compound; space group; method; calculated minimum direct energy gap [eV]
Gd₄N₂Se₂S; C2/m; DFT-HSE06; 2.31